{"compound": "trimethylsilylated α-cristobalite SiO2(101) (2.4 OSiMe3/nm², 2.4 OH/nm²)", "system": "band of the O-H stretch of OH bonded to Si (2 modes per cell) at the reacting site before the step O-H* + HfCl4 → O-HfCl3* + HCl, 1.6 nm² surface cell", "method": "DFT (PBEsol)", "remark": "not checked against measurements; one of several forms of this termination", "infrared intensity (per cell, field normal to the surface) [km/mol]": 11}